Simulation summary

| compound | space group | case | functional | remark | result |
|---|---|---|---|---|---|
| copper (Cu) | No. 225 | C interstitial at the (1/2)⟨110⟩ dislocation of 60° character, slip vector 1/2⟨110⟩ on (111), line sense along ⟨110⟩, one defect per 7.6 Å of dislocation length | RPBE on PBEsol geometries | the same calculation in r2SCAN missed its lab check | defect–dislocation interaction energy, with attraction counted as positive 0.32 eV |
| silicon carbide (SiC) | No. 186 | nickel interstitial at the 90-degree Si-core basal-plane Shockley partial, 4H polytype, Burgers vector 1/3⟨1-100⟩, line along ⟨11-20⟩, glide plane (0001), core structure: glide set, with the double-period reconstruction, one defect per 12.3 Å of line | HSE06 on r2SCAN geometries | the same calculation in r2SCAN missed its lab check in Si | dislocation binding energy for a Fermi level 0.6 eV above the valence band maximum, positive if attractive 2.45 eV; dislocation binding energy for a Fermi level 2.91 eV above the valence band maximum, positive if attractive 1.91 eV |
| Si | Fd-3m | interstitial Ta at the 30° Shockley partial, Burgers vector 1/6⟨112⟩, line along ⟨110⟩, glide plane (111), core structure: glide set, with its core atoms paired along the line, one defect per 15.4 Å of line | HSE06 on r2SCAN geometries | the same calculation in r2SCAN missed its lab check | dislocation binding energy for a Fermi level 0.16 eV above the valence band maximum, positive if attractive 0.12 eV; dislocation binding energy for a Fermi level 1.11 eV above the valence band maximum, positive if attractive 0.19 eV |
| molybdenum (Mo) | No. 229 | Mo-site In impurity at the edge dislocation (b = 1/2⟨111⟩), slip vector 1/2⟨111⟩ on (110), line sense along ⟨112⟩, one defect per 7.7 Å of dislocation length | PBEsol | the same calculation in r2SCAN missed its lab check in other metals | defect–dislocation interaction energy, with attraction counted as positive 1.09 eV |
| germanium (Ge) | No. 227 | P substituting for Ge at the 30° Shockley partial, Burgers vector 1/6⟨112⟩, line along ⟨110⟩, glide plane (111), core structure: glide set, with its core atoms paired along the line, one defect per 16.1 Å of line | r2SCAN | this method missed its lab check in Si | E_b to the dislocation (q = +1, E_b > 0 attractive) 0.28 eV |
| GaN | P63mc | Si on Ga's site at the threading screw (c-type) dislocation, Burgers vector [0001], line along [0001], lowest core structure found, one defect per 10.4 Å of line | HSE06 on r2SCAN geometries | the same calculation in r2SCAN missed its lab check in Si | E_b to the dislocation (q = +1, E_b > 0 attractive) 0.48 eV |
| tungsten (W) | No. 229 | interstitial boron at an edge dislocation with Burgers vector along ⟨100⟩, b = ⟨100⟩, ξ ∥ ⟨011⟩, (011) glide plane, defect repeated periodically every 8.9 Å along the line | PBEsol | the same calculation in r2SCAN missed its lab check | defect–dislocation interaction energy, with attraction counted as positive 3.90 eV |
| GaAs | F-43m | C on As's site at the As core of the perfect 60° dislocation, Burgers vector 1/2⟨110⟩, line along ⟨110⟩, glide plane (111), core structure: glide set, with a 5/7 ring and a single period, one defect per 16.0 Å of line | HSE06 on r2SCAN geometries | the same calculation in r2SCAN missed its lab check in Si; includes the potential of a charged line, which depends on the cell | dislocation binding energy for a Fermi level 0.17 eV above the valence band maximum, positive if attractive 1.50 eV; dislocation binding energy for a Fermi level 1.08 eV above the valence band maximum, positive if attractive 0.58 eV |
| Rh | Fm-3m | interstitial S at the 1/2⟨110⟩ 60° dislocation, Burgers vector 1/2⟨110⟩, line along ⟨110⟩, glide plane (111), one defect per 8.0 Å of line | PBEsol | the same calculation in r2SCAN missed its lab check in other metals | defect–dislocation interaction energy, with attraction counted as positive 2.09 eV |
| ruthenium (Ru) | No. 194 | zinc solute on a ruthenium site at an edge ⟨a⟩ dislocation on the basal plane, b = 1/3⟨11-20⟩, line direction ⟨1-100⟩, slip plane (0001), one defect per 9.3 Å of dislocation line | r2SCAN on PBEsol geometries | this method missed its lab check in other metals | defect–dislocation interaction energy, with attraction counted as positive 1.12 eV |
| indium phosphide (InP) | No. 216 | Si_In at the P core of the 30° Shockley partial dislocation, Burgers vector 1/6⟨112⟩, line along ⟨110⟩, glide plane (111), core structure: glide set, with its core atoms paired along the line, one defect per 16.7 Å of line | r2SCAN | this method missed its lab check in Si; includes the potential of a charged line, which depends on the cell | E_b to the dislocation (q = +1, E_b > 0 attractive) 0.23 eV |
| aluminum (Al) | No. 225 | Al-site Ar impurity at the edge dislocation (b = 1/2⟨110⟩), slip vector 1/2⟨110⟩ on (111), line sense along ⟨112⟩, one defect per 9.8 Å of dislocation length | r2SCAN on PBEsol geometries | this method missed its lab check | defect–dislocation interaction energy, with attraction counted as positive 1.56 eV |
| cobalt (Co) | No. 194 | tin solute on a cobalt site at an edge ⟨a⟩ dislocation on the basal plane, b = 1/3⟨11-20⟩, line direction ⟨1-100⟩, slip plane (0001), one defect per 8.7 Å of dislocation line | RPBE | the same calculation in r2SCAN missed its lab check in other metals | defect–dislocation interaction energy, with attraction counted as positive 0.60 eV |